Ag4Cu2Ga in I4/mmm
functional: DFT (PBEsol)
DOS near E_F (about ±0.2 eV): 0.276 states/eV per atom
modulus of rigidity (Hill average): 32.32 GPa
polycrystalline Young's modulus (Hill): 88.53 GPa
C11: 154.8 GPa
C12: 82.78 GPa
C13: 108.3 GPa

CdTlFCl2 in P21/m, #11
functional: DFT-LDA
remark: doubtful: it includes the strain energy of another functional's geometry
heat of formation: -1.45 eV per atom

BiLi2KS4 in I-42m, #121
functional: r2SCAN+D4
direction-averaged hole mass m_h (harmonic mean): 3.168 m_e

CdCaSrAsP in Cmc21, #36
functional: SOGGA
calculated E_gap: 0.75 eV